Within ωB97M(2)//PBE0-D3(BJ), the gas-phase reaction AgCl(CNMe) → AgCl + CNMe (CNMe: methyl isocyanide) (remark: not checked against measurements) is found to have a bond dissociation enthalpy at 298 K of 163.7 kJ/mol.
The reaction O-Zr(NMe2)3* + H2O + H2O → O-Zr(NMe2)2(OH)* + HNMe2 + H2O (co-reactant's ligand exchange; following O-H* + Zr(NMe2)4 → O-Zr(NMe2)3* + HNMe2; the grafted Zr is bonded to one O and one OH of the surface) on hydroxylated (101) surface of α-cristobalite SiO2, 4.9 OH nm⁻², all single silanols (1.63 nm² cell) was studied in transition-state theory on r²SCAN+rVV10 (remark: this method missed its lab check on barriers; a barrierless path may exist; the products lie above the transition state), where its log10 of the rate constant of crossing the barrier in s⁻¹ (from the adsorbed state, 100 °C) equals 11.3, its log10 of the rate constant of crossing the barrier in s⁻¹ (from the adsorbed state, 200 °C) equals 11.5, its log10 of the rate constant of crossing the barrier in s⁻¹ (from the adsorbed state, 300 °C) equals 11.6 and its log10 of the rate constant of crossing the barrier in s⁻¹ (from the adsorbed state, 400 °C) equals 11.7.
Within r²SCAN, interstitial Mg in ferroelectric LiTaO3 (space group R3c) (remark: a lower state may be missing) is found to have a unpaired electrons (charge +1) of 1.
Within DD-PBE0 on HSE06 geometries, a missing Si atom (VSi) in 4H-carborundum (4H polytype, charge -3, spin 1/2, on the quasi-cubic site of Si, about Cs symmetry, nucleus: Si with 4 C at 1.83 to 1.91 Å, 1.83 Å from the atom with the most spin, mean of 2 alike) (remark: the isotropic part lacks core polarization) is found to have an isotropic ²⁹Si hyperfine coupling a of 28.4 MHz and an axial ²⁹Si hyperfine coupling b (A∥ = a + 2b) of 0.59 MHz.